First-principles data

| crystal | case | functional | remark | energy of the crystal that it was cut from relative to the bulk monoclinic (P21/c) phase [meV per cation] |
|---|---|---|---|---|
| a free-standing (101) film of 5 cation layers cut from tetragonal (P42/nmc) HfO2 | indexed on a 3.6 × 3.6 × 5.2 Å cell, with 4 H2O taken up on each face per 45 Å² cell | PBEsol on r2SCAN+rVV10 geometries | not checked against measurements | 134.8 |
| free-standing (100) slab of tetragonal (P42/nmc) Hf0.5Zr0.5O2 with 8 cation layers | indices for lattice parameters 3.6, 3.6 and 5.2 Å, cation planes alternately Hf and Zr, 1×2 slab, pristine surfaces | r2SCAN+rVV10 | not checked against measurements | 94.5 |
| freestanding (001)-oriented ZrO2 thin film 5 cation layers thick, cut from the ferroelectric orthorhombic Pca2_1 phase | bare slab, polar direction along c, face labels follow the polarization of the bulk-truncated structure | r2SCAN+rVV10 | not checked against measurements | 34.8 |